{"formula": "Mo₃B₂", "sg": "P4/mbm, No. 127", "xc": "rev-vdW-DF2", "d_min(B-B) [angstrom]": 1.918, "shortest B-Mo interatomic distance [angstrom]": 2.358, "d_min(Mo-Mo) [angstrom]": 2.725}
{"formula": "gaseous AlI2", "case": "name: aluminium diiodide", "xc": "B2GP-PLYP-D3(BJ)//ωB97X-D3(BJ)", "remark": "not checked against measurements", "first vertical ionization energy [eV]": 7.89, "electron affinity (vertical) [eV]": 1.88, "electron affinity E(optimized neutral) − E(optimized anion) [eV]": 2.55, "negative-ion vertical detachment energy [eV]": 2.92}
{"formula": "N on O's site in amorphous In-Ga-Zn oxide (In:Ga:Zn = 3:1:2)", "case": "at an O site originally bonded to Ga at 1.88 Å, Zn at 1.98 Å, In at 2.11 Å, In at 2.27 Å", "xc": "r2SCAN", "remark": "a learned potential made the glass; not checked against measurements, and a related check on crystals missed; the RPA puts such levels lower in energy; one site in one model; may include the glass's own relaxation", "Ec − ε(1+/1-) [eV]": 0.78}
{"formula": "[La(H₂O)₉]³⁺(aq) + NO₃⁻(aq) ⇌ [La(NO₃)(H₂O)₇]²⁺(aq) + 2 H₂O", "case": "ligand, in any protonation state: nitrate", "xc": "r²SCAN-D4/SMD//B3LYP-D4 with no outer waters", "remark": "the same calculation in ωB97M-V/SMD missed its lab check; the method's mean absolute error on like measurements is 8.8 log units", "base-10 logarithm of the binding constant K at 25 °C": 0.7}
{"formula": "gas-phase dissociative ionization e⁻ + TaCl4(OPh) → TaCl3(OPh) + Cl⁺ + 2 e⁻", "xc": "r²SCAN-D4//ωB97X-D3(BJ)", "remark": "not checked against measurements", "thermodynamic threshold energy at 0 K [eV]": 17.06}
{"formula": "the gas-phase protolysis Al(CH3)2Cl + HN(CH3)2 → Al(N(CH3)2)(CH3)2 + HCl", "xc": "collision-limit rate theory on ωB97M-V//ωB97X-D3(BJ)", "remark": "this method missed its lab check on rates; no saddle was found, and the real rate may be far lower; the pair may be trapped as a complex", "common logarithm of an upper bound on the second-order rate coefficient in cm³ molecule⁻¹ s⁻¹ at 100 °C in the infinite-pressure limit": -21.5, "common logarithm of an upper bound on the second-order rate coefficient in cm³ molecule⁻¹ s⁻¹ at 200 °C in the infinite-pressure limit": -19.2, "common logarithm of an upper bound on the second-order rate coefficient in cm³ molecule⁻¹ s⁻¹ at 300 °C in the infinite-pressure limit": -17.7, "common logarithm of an upper bound on the second-order rate coefficient in cm³ molecule⁻¹ s⁻¹ at 400 °C in the infinite-pressure limit": -16.7}
{"formula": "adsorbed CH₃Br on Si-terminated tetragonal MoSi₂(112)", "xc": "rev-vdW-DF2", "remark": "this method missed its lab check", "ΔE_ads (negative for stable adsorption) [eV]": -0.43, "formation energy w.r.t. CH₄(g) + HBr(g) + H₂(g) [eV]": 0.33}
{"formula": "O-O bond scission in adsorbed O₂ to give 2 O* on Ru(101̄5) precovered by 8.9 O nm⁻²", "case": "1.35 nm² cell", "xc": "rev-vdW-DF2", "remark": "not checked against measurements; the layer rearranges into a higher form than its reference, and a lower one may exist; the search may have missed a lower arrangement of the layer", "reaction energy for separately adsorbed reactants and products [eV]": -1.99}